the gas-phase ligand exchange Pt(CH3)3Cp + SiH2Cl2 → Pt(CH3)2CpCl + SiH2ClCH3 was studied in transition-state theory with Eckart tunneling on PBE0-D3(BJ)//ωB97X-D3(BJ) (remark: not checked against measurements; part of the path wasn't followed, so the barrier may be higher), where its log₁₀ of the rate coefficient in cm³ molecule⁻¹ s⁻¹ at 100 °C in the high-pressure limit equals -39.7, its log₁₀ of the rate coefficient in cm³ molecule⁻¹ s⁻¹ at 200 °C in the high-pressure limit equals -34.7, its log₁₀ of the rate coefficient in cm³ molecule⁻¹ s⁻¹ at 300 °C in the high-pressure limit equals -31.4 and its log₁₀ of the rate coefficient in cm³ molecule⁻¹ s⁻¹ at 400 °C in the high-pressure limit equals -29.1. SiBr4 + HCl → SiBr3Cl + HBr (gas-phase protonolysis) was studied in transition-state theory with Eckart tunneling on PBE0-D3(BJ)//ωB97X-D3(BJ) (remark: the same calculation in ωB97M-V missed its lab check on rates), where its log₁₀ of the rate coefficient in cm³ molecule⁻¹ s⁻¹ at 100 °C in the high-pressure limit equals -33.7, its log₁₀ of the rate coefficient in cm³ molecule⁻¹ s⁻¹ at 200 °C in the high-pressure limit equals -29.2, its log₁₀ of the rate coefficient in cm³ molecule⁻¹ s⁻¹ at 300 °C in the high-pressure limit equals -26.3 and its log₁₀ of the rate coefficient in cm³ molecule⁻¹ s⁻¹ at 400 °C in the high-pressure limit equals -24.2. the gas-phase reaction MoOF4 + cyclo[OSiH2OSiH2] → MoO(OSiH2OSiH2F)F3 (second reactant: a molecular model of a siloxane ring of two Si; surface modeled: silica) was studied in transition-state theory with Eckart tunneling on ωB97M-V//ωB97X-D3(BJ) (remark: not checked against measurements; overstated, as the saddle lies below the reactants), where its log₁₀ of the rate coefficient in cm³ molecule⁻¹ s⁻¹ at 100 °C in the high-pressure limit equals -10.6, its log₁₀ of the rate coefficient in cm³ molecule⁻¹ s⁻¹ at 200 °C in the high-pressure limit equals -11.4, its log₁₀ of the rate coefficient in cm³ molecule⁻¹ s⁻¹ at 300 °C in the high-pressure limit equals -11.9 and its log₁₀ of the rate coefficient in cm³ molecule⁻¹ s⁻¹ at 400 °C in the high-pressure limit equals -12.2. the gas-phase reaction MoH2Cp2 + SiH3OH → MoH(OSiH3)Cp2 + H2 (second reactant: a molecular model of a lone silanol, in its smallest model; surface modeled: silica) was studied in transition-state theory with Eckart tunneling on r2SCAN-D4//ωB97X-D3(BJ) (remark: not checked against measurements), where its log₁₀ of the rate coefficient in cm³ molecule⁻¹ s⁻¹ at 100 °C in the high-pressure limit equals -37.7, its log₁₀ of the rate coefficient in cm³ molecule⁻¹ s⁻¹ at 200 °C in the high-pressure limit equals -32.8, its log₁₀ of the rate coefficient in cm³ molecule⁻¹ s⁻¹ at 300 °C in the high-pressure limit equals -29.5 and its log₁₀ of the rate coefficient in cm³ molecule⁻¹ s⁻¹ at 400 °C in the high-pressure limit equals -27.2. the gas-phase silylation reaction RhCl(CO)2 + Si2Cl6 → Rh(SiCl3)(CO)2 + SiCl4 was studied in transition-state theory with Eckart tunneling on r2SCAN-D4//ωB97X-D3(BJ) (remark: not checked against measurements; overstated, as the saddle lies below the reactants), where its log₁₀ of the rate coefficient in cm³ molecule⁻¹ s⁻¹ at 100 °C in the high-pressure limit equals -14.9, its log₁₀ of the rate coefficient in cm³ molecule⁻¹ s⁻¹ at 200 °C in the high-pressure limit equals -15.1, its log₁₀ of the rate coefficient in cm³ molecule⁻¹ s⁻¹ at 300 °C in the high-pressure limit equals -15.2 and its log₁₀ of the rate coefficient in cm³ molecule⁻¹ s⁻¹ at 400 °C in the high-pressure limit equals -15.3. the gas-phase silylation reaction SiH3N(CH3)2 + SiH2Cl2 → SiH3SiHCl2 + HN(CH3)2 was studied in transition-state theory with Eckart tunneling on ωB97M-V//ωB97X-D3(BJ) (remark: not checked against measurements), where its log₁₀ of the rate coefficient in cm³ molecule⁻¹ s⁻¹ at 100 °C in the high-pressure limit equals -34.2, its log₁₀ of the rate coefficient in cm³ molecule⁻¹ s⁻¹ at 200 °C in the high-pressure limit equals -30.1, its log₁₀ of the rate coefficient in cm³ molecule⁻¹ s⁻¹ at 300 °C in the high-pressure limit equals -27.4 and its log₁₀ of the rate coefficient in cm³ molecule⁻¹ s⁻¹ at 400 °C in the high-pressure limit equals -25.6. Within transition-state theory with Eckart tunneling on ωB97M-V//ωB97X-D3(BJ), the addition reaction MoOF4 + HI → Mo(OH)F4I in the gas phase (remark: not checked against measurements; may be far slower at low pressure) is found to have a log₁₀ of the rate coefficient in cm³ molecule⁻¹ s⁻¹ at 100 °C in the high-pressure limit of -30.8, a log₁₀ of the rate coefficient in cm³ molecule⁻¹ s⁻¹ at 200 °C in the high-pressure limit of -27.1, a log₁₀ of the rate coefficient in cm³ molecule⁻¹ s⁻¹ at 300 °C in the high-pressure limit of -24.7 and a log₁₀ of the rate coefficient in cm³ molecule⁻¹ s⁻¹ at 400 °C in the high-pressure limit of -22.9. Within transition-state theory with Eckart tunneling on r2SCAN-D4//ωB97X-D3(BJ), the gas-phase ligand exchange NiCp2 + AlCl3 → NiCpCl + AlCpCl2 (remark: not checked against measurements; in ωB97M-V at 300 °C it's limited by the products' separation, so only an upper bound; overstated, as the saddle lies below the reactants) is found to have a log₁₀ of the rate coefficient in cm³ molecule⁻¹ s⁻¹ at 100 °C in the high-pressure limit of -17.3, a log₁₀ of the rate coefficient in cm³ molecule⁻¹ s⁻¹ at 200 °C in the high-pressure limit of -15.4, a log₁₀ of the rate coefficient in cm³ molecule⁻¹ s⁻¹ at 300 °C in the high-pressure limit of -14.1 and a log₁₀ of the rate coefficient in cm³ molecule⁻¹ s⁻¹ at 400 °C in the high-pressure limit of -13.3. Within transition-state theory with Eckart tunneling on ωB97M-V//ωB97X-D3(BJ), the gas-phase silylation CoCl2 + SiH4 → Co(SiH3)Cl + HCl (remark: not checked against measurements) is found to have a log₁₀ of the rate coefficient in cm³ molecule⁻¹ s⁻¹ at 100 °C in the high-pressure limit of -30.7, a log₁₀ of the rate coefficient in cm³ molecule⁻¹ s⁻¹ at 200 °C in the high-pressure limit of -26.5, a log₁₀ of the rate coefficient in cm³ molecule⁻¹ s⁻¹ at 300 °C in the high-pressure limit of -23.8 and a log₁₀ of the rate coefficient in cm³ molecule⁻¹ s⁻¹ at 400 °C in the high-pressure limit of -21.8. Within transition-state theory with Eckart tunneling on ωB97M-V//ωB97X-D3(BJ), the gas-phase oxidative addition RhCl3 + HCl → RhHCl4 (remark: this method missed its lab check on rates; a ground state's spin is unsure; needs a change of spin, so may be far slower; may be far slower at low pressure; a path in another spin may be far faster) is found to have a triplet-channel log₁₀[k∞(100 °C)/(cm³ molecule⁻¹ s⁻¹)] of -28.1, a triplet-channel log₁₀[k∞(200 °C)/(cm³ molecule⁻¹ s⁻¹)] of -24.7, a triplet-channel log₁₀[k∞(300 °C)/(cm³ molecule⁻¹ s⁻¹)] of -22.5 and a triplet-channel log₁₀[k∞(400 °C)/(cm³ molecule⁻¹ s⁻¹)] of -20.9. the gas-phase reaction SiCl(CH3)3 + Si(NH2)(OSiH3)3 → Si(CH3)3(NH2) + SiCl(OSiH3)3 (second reactant: a molecular model of an amino group on oxide; surface modeled: silicon oxynitride) was studied in transition-state theory with Eckart tunneling on ωB97M-V//ωB97X-D3(BJ) (remark: not checked against measurements), where its log₁₀ of the rate coefficient in cm³ molecule⁻¹ s⁻¹ at 100 °C in the high-pressure limit equals -28.7, its log₁₀ of the rate coefficient in cm³ molecule⁻¹ s⁻¹ at 200 °C in the high-pressure limit equals -26.4, its log₁₀ of the rate coefficient in cm³ molecule⁻¹ s⁻¹ at 300 °C in the high-pressure limit equals -24.8 and its log₁₀ of the rate coefficient in cm³ molecule⁻¹ s⁻¹ at 400 °C in the high-pressure limit equals -23.7. Within transition-state theory with Eckart tunneling on PBE0-D3(BJ)//ωB97X-D3(BJ), the gas-phase reaction Si(CH3)2(N(CH3)2)2 + HOSiH2OSiH2OH → Si(CH3)2(N(CH3)2)(OSiH2OSiH2OH) + HN(CH3)2 (second reactant: a molecular model of a pair of neighbouring silanols; surface modeled: silica) (remark: not checked against measurements; a proton relay through the neighboring OH wasn't searched, and can be far lower; part of the path wasn't followed, so the barrier may be higher) is found to have a log₁₀ of the rate coefficient in cm³ molecule⁻¹ s⁻¹ at 100 °C in the high-pressure limit of -21.4, a log₁₀ of the rate coefficient in cm³ molecule⁻¹ s⁻¹ at 200 °C in the high-pressure limit of -20.7, a log₁₀ of the rate coefficient in cm³ molecule⁻¹ s⁻¹ at 300 °C in the high-pressure limit of -20.1 and a log₁₀ of the rate coefficient in cm³ molecule⁻¹ s⁻¹ at 400 °C in the high-pressure limit of -19.7. Within transition-state theory with Eckart tunneling on r2SCAN-D4//ωB97X-D3(BJ), the gas-phase reaction Mo(MeCp)(CO)(NO) + HOSiH2OSiH2OH → MoH(OSiH2OSiH2OH)(MeCp)(CO)(NO) (second reactant: a molecular model of a pair of neighbouring silanols; surface modeled: silica) (remark: not checked against measurements; a proton relay through the neighboring OH wasn't searched, and can be far lower; overstated, as the saddle lies below the reactants) is found to have a log₁₀ of the rate coefficient in cm³ molecule⁻¹ s⁻¹ at 100 °C in the high-pressure limit of -9.6, a log₁₀ of the rate coefficient in cm³ molecule⁻¹ s⁻¹ at 200 °C in the high-pressure limit of -10.3, a log₁₀ of the rate coefficient in cm³ molecule⁻¹ s⁻¹ at 300 °C in the high-pressure limit of -11.4 and a log₁₀ of the rate coefficient in cm³ molecule⁻¹ s⁻¹ at 400 °C in the high-pressure limit of -12.3. SiH2Cl2 + CH3CH(CH3)OH → SiH2ClOCH(CH3)2 + HCl (gas-phase protonolysis) was studied in transition-state theory with Eckart tunneling on PBE0-D3(BJ)//ωB97X-D3(BJ) (remark: the same calculation in ωB97M-V missed its lab check on rates), where its log₁₀ of the rate coefficient in cm³ molecule⁻¹ s⁻¹ at 100 °C in the high-pressure limit equals -18.9, its log₁₀ of the rate coefficient in cm³ molecule⁻¹ s⁻¹ at 200 °C in the high-pressure limit equals -18.1, its log₁₀ of the rate coefficient in cm³ molecule⁻¹ s⁻¹ at 300 °C in the high-pressure limit equals -17.6 and its log₁₀ of the rate coefficient in cm³ molecule⁻¹ s⁻¹ at 400 °C in the high-pressure limit equals -17.3. the gas-phase silylation reaction HfCl4 + SiH2Cl2 → Hf(SiHCl2)Cl3 + HCl was studied in transition-state theory with Eckart tunneling on PW6B95-D3(BJ)//ωB97X-D3(BJ) (remark: not checked against measurements), where its log₁₀ of the rate coefficient in cm³ molecule⁻¹ s⁻¹ at 100 °C in the high-pressure limit equals -40.0, its log₁₀ of the rate coefficient in cm³ molecule⁻¹ s⁻¹ at 200 °C in the high-pressure limit equals -34.6, its log₁₀ of the rate coefficient in cm³ molecule⁻¹ s⁻¹ at 300 °C in the high-pressure limit equals -31.0 and its log₁₀ of the rate coefficient in cm³ molecule⁻¹ s⁻¹ at 400 °C in the high-pressure limit equals -28.4. the gas-phase addition MoO2F2 + SiH2Cl2 → MoO(SiH2ClO)ClF2 was studied in transition-state theory with Eckart tunneling on ωB97M-V//ωB97X-D3(BJ) (remark: not checked against measurements; may be far slower at low pressure), where its log₁₀ of the rate coefficient in cm³ molecule⁻¹ s⁻¹ at 100 °C in the high-pressure limit equals -23.4, its log₁₀ of the rate coefficient in cm³ molecule⁻¹ s⁻¹ at 200 °C in the high-pressure limit equals -21.6, its log₁₀ of the rate coefficient in cm³ molecule⁻¹ s⁻¹ at 300 °C in the high-pressure limit equals -20.5 and its log₁₀ of the rate coefficient in cm³ molecule⁻¹ s⁻¹ at 400 °C in the high-pressure limit equals -19.6.